Computed values

YZr3Ru4 [R-3m]
functional: r2SCAN meta-GGA
formation enthalpy: -0.63 eV atom⁻¹

BaMnPZn [P4/nmm, No. 129]
functional: r2SCAN+rVV10
small-sphere absorption in water over the 400–700 nm range: 22 μm²/μm³
small-sphere absorption in water over the 700–1350 nm range: 9.2 μm²/μm³